La₂ZnSe₄ (Fd-3m); r2SCAN+rVV10; stiffness coefficient c11 79.7 GPa; stiffness coefficient c12 43.2 GPa; stiffness coefficient c44 20.9 GPa
Tl₂MgF₄ (I4/mmm); r2SCAN shifted to the HSE06 gap; static refractive index n(0) 1.85; optical dielectric constant 3.41; real refractive index (589 nm) 1.89; birefringence in the long-wavelength limit 0.031; birefringence Δn at 589 nm 0.037; ν_d 25
CaMgBr₄ (C2/m); r2SCAN+rVV10; average net Bader charge per Ca atom 1.55 e; average net Bader charge per Mg atom 1.72 e; average net Bader charge per Br atom -0.82 e
NaZn₄P₃ (R-3m); r2SCAN with spin–orbit coupling; spin splitting ΔE_VB 0.00 meV; valence-band spin-splitting constant 0.00 eV Å; conduction band spin-splitting energy 0.00 meV; spin-splitting parameter α of the conduction band 0.00 eV Å
RbCr₂Cl₆ (P-31m); r2SCAN+U+rVV10; conduction-band density-of-states effective mass 12 m_0; effective density of states at the conduction band edge at 300 K 9.8e+20 cm⁻³; energy separation to the next conduction band of the same spin 0.48 eV; energy separation to the opposite-spin conduction band minimum 2.15 eV; effective mass of a hole (m*_h) 19 m_0; valence-band density-of-states effective mass 11 m_0
Rb2NaTiF6 (Immm); r2SCAN+U; electric field gradient V_zz at Rb -0.66 ×10²¹ V/m²; asymmetry parameter of the electric field gradient at Rb 0.33; absolute value of eQV_zz/h at the rubidium nucleus 2.12 MHz; highest ν_NQR(Rb) 1.08 MHz; electric field gradient V_zz at Na -0.103 ×10²¹ V/m²; asymmetry parameter of the electric field gradient at Na 0.23
SmPd2Ga2 (I4/mmm); r²SCAN; electron occupation of the 4p subshell per gallium atom 2.3; centre of gravity of the occupied Ga 4p states with respect to the Fermi energy -2.85 eV
BiMgCo₃O₈ (R-3m); r2SCAN+U; V/N 11.2 Å³ per atom
Sr2Cu4ZnGe3 (P-4m2); r²SCAN; density of electronic states at ε_F 0.44 per eV per atom
Mg₅Au₄Sn (P4/mmm); r²SCAN; shear modulus 20.8 GPa; elastic modulus 57.2 GPa; Poisson's coefficient ν 0.38; mass density 9.12 g/cm^3; modulus of hydrostatic compression 76.1 GPa; universal anisotropy factor A_U 1.0
GdV(PO4)2 (C2); r2SCAN+U; calculated smallest direct gap 1.77 eV
SrRh (Pnma); r²SCAN; electric field gradient V_zz at Sr -4.95 ×10²¹ V/m²; asymmetry parameter of the electric field gradient at Sr 0.12; absolute value of eQV_zz/h at the strontium nucleus 36.5 MHz; highest ν_NQR(Sr) 6.07 MHz; electric field gradient V_zz at Rh 6.76 ×10²¹ V/m²; asymmetry parameter of the electric field gradient at Rh 0.54
CaIrGaSn (Amm2); r²SCAN; reflectivity for light of wavelength 450 nm 42 %; reflectivity for light of wavelength 550 nm 45 %; reflectivity for light of wavelength 633 nm 54 %; reflectivity for light of wavelength 650 nm 55 %
CrRuAs (P-62m); r²SCAN; Cr 3d projected DOS at the Fermi level (states/eV per Cr atom) 0.55; Ru 4d projected DOS at the Fermi level (states/eV per Ru atom) 0.74; As 4s projected DOS at the Fermi level (states/eV per As atom) 0.023; As 4p projected DOS at the Fermi level (states/eV per As atom) 0.14
Nb₂PdSn (Immm); r²SCAN; V/N 17.6 Å³ per atom
TaCrCo (Imma); r²SCAN; total DOS at the Fermi energy calculated with SOC 0.93 per eV per atom; binding energy per atom relative to free atoms (SOC included) 5.24 eV per atom